Simulation summary

the formation of W(OH)(SH)Cl4 from WOCl4 and H2S via gas-phase addition was studied in ωB97X-D3(BJ), where its distance in the product between the formerly bonded H and S atoms equals 4.13 Å, its MBO of the broken H–S bond in the product equals 0.00, its new W–S bond length in the product equals 2.34 Å, its W–S Mayer bond order in the product (new bond) equals 1.26, its new H–O bond length in the product equals 0.97 Å and its H–O Mayer bond order in the product (new bond) equals 0.91.